- PtSi [Pnma], MnP-type structure, axes b < a < c, in shear on (010) along [001], other stresses relaxed: r²SCAN (remark: in r2SCAN the structure is unstable, or nearly so, even before it's strained) distance between the Si-Si neighbours that the load stretches most (at 17.5% shear strain) 3.442 Å, distance between the Si-Si neighbours that the load stretches most (at 19.2% shear strain) 3.508 Å, distance between the Si-Si neighbours that the load stretches most (at 21% shear strain) 3.537 Å